DFT-PBEsol gives polar o-ZrO2 co-doped on the cation sublattice with La (3.12%) and Ta (3.12%) (zero external stress, random alloy modelled by one Zr30LaTaO64 SQS) a mean static dielectric constant at fixed strain of 27.3, a static k value along the long a-axis at fixed strain of 23.3, a strain-clamped static dielectric constant εbb of 30.1 and a static relative permittivity εr along the polar c-axis at constant strain of 28.6. DFT-r2SCAN gives titanium-doped Hf0.5Zr0.5O2, monoclinic P21/c polymorph, 6.25% cation-site doping (zero external stress, random alloy modelled by one Hf15Zr15Ti2O64 SQS) a mean static dielectric constant at fixed strain of 20.1, a lowest principal low-frequency permittivity at constant strain, electronic plus ionic of 16.2, an intermediate principal component of the static permittivity tensor (clamped) of 20.9 and a largest principal static relative permittivity ε^S of 23.3. DFT-HSE06 predicts that (Y,Ce):ZrO2, tetragonal P42/nmc, 12.5% Y plus 6.25% Ce cation-site substitution with compensating vacancies on 3.12% of O sites (zero external stress, random alloy modelled by one Zr26Y4Ce2O62 SQS) (remark: the same calculation in r2SCAN+rVV10 missed its lab check; the tetragonal cell is distorted, and is tetragonal only on average) has a mean static dielectric constant at fixed strain of 29.5, a lowest principal low-frequency permittivity at constant strain, electronic plus ionic of 24.4, an intermediate principal component of the static permittivity tensor (clamped) of 28.1 and a largest principal static relative permittivity ε^S of 35.9. r2SCAN+rVV10 with PBEsol's Born charges and ε∞ gives scandium-doped TiO2 anatase (2 Sc in place of titanium and 1 vacant oxygen site in 24 formula units) (lowest arrangement found, stress-free, space group Pmm2, the ideal anatase cell's axes a ≤ b, single domain at 0 K and fixed strain) (remark: this method missed its lab check) an isotropic average of the static dielectric tensor of 44.8, a total (electronic + ionic) dielectric constant along a of 60.1, a total (electronic + ionic) dielectric constant along b of 49.8 and a total (ionic + electronic) dielectric constant in the c direction of 24.4. DFT-PBEsol gives germanium-doped Hf0.5Zr0.5O2, monoclinic P21/c polymorph, 6.25% cation-site doping (in-plane lattice fixed to the polar phase's (111) plane at +2% biaxial strain, most stable orientation of this phase, one Hf15Zr15Ge2O64 special quasirandom structure) (remark: not checked against measurements) a mean static dielectric constant at fixed strain of 20.7, a static permittivity normal to the film at fixed strain, with its long axis at about 55° to the film's normal, its twofold axis at about 55° to the film's normal and the normal within its obtuse angle of 21.1, a ⟨ε∞⟩ of 5.27, a lowest principal low-frequency permittivity at constant strain, electronic plus ionic of 17.1, an intermediate principal component of the static permittivity tensor (clamped) of 22.0 and a largest principal static relative permittivity ε^S of 23.1. DFT-r2SCAN predicts that polar orthorhombic (Pca21) ZrO2 with Dy on 18.8% of the cation sites and compensating vacancies on 4.69% of the O sites (stress-free, one quasi-random Zr26Dy6O61 cell) (remark: the polar phase is strongly distorted; a more distorted form of the stress-free polar phase is lower) has a mean static dielectric constant at fixed strain of 28.6, a static k value along the long a-axis at fixed strain of 23.3, a strain-clamped static dielectric constant εbb of 27.3 and a static relative permittivity εr along the polar c-axis at constant strain of 35.1. r2SCAN+rVV10 gives monoclinic (P21/c) HfO2 with Si on 6.25% of the cation sites, with the dopants filling adjacent cation planes in turn, normal to the polar phase's b axis (stress-free, Hf30Si2O64 cell) a mean static dielectric constant at fixed strain of 17.0, a lowest principal low-frequency permittivity at constant strain, electronic plus ionic of 14.2, an intermediate principal component of the static permittivity tensor (clamped) of 17.2 and a largest principal static relative permittivity ε^S of 19.5. DFT-HSE06 gives charge-compensated Be-doped tetragonal Hf0.5Zr0.5O2 (P42/nmc) with Be on 6.25% of cation sites and vacancies on 3.12% of O sites (zero external stress, random alloy modelled by one Hf15Zr15Be2O62 SQS) (remark: the same calculation in r2SCAN+rVV10 missed its lab check; the tetragonal cell is distorted, and is tetragonal only on average; functionals disagree widely) a mean static dielectric constant at fixed strain of 23.5, a lowest principal low-frequency permittivity at constant strain, electronic plus ionic of 17.8, an intermediate principal component of the static permittivity tensor (clamped) of 24.5 and a largest principal static relative permittivity ε^S of 28.2.